We ran HSE06 on a pair made of a barium atom occupying a hafnium lattice site and an interstitial copper atom in monoclinic HfO2 (charge +1, spin 1, about C1 symmetry, nucleus: O with 1 Cu at 1.90 Å, 2 Hf at 2.02 to 2.14 Å and 1 Ba at 2.44 Å, 1.9 Å from the atom with the most spin) and found that its atomic p spin population ρ_p (PAW sphere) is 0.072 electrons.